{"compound": "Hf on S's site in free-standing monolayer 2H-WS2", "method": "rev-vdW-DF2", "remark": "not checked against measurements", "formation energy when neutral (from hcp Hf and α-S) [eV]": 3.28}
{"compound": "(Zr_WV_Se) pair in suspended monolayer 2H-WSe₂", "method": "rev-vdW-DF2", "remark": "not checked against measurements", "formation energy when neutral (from hcp Zr, bcc W and solid Se) [eV]": 1.57}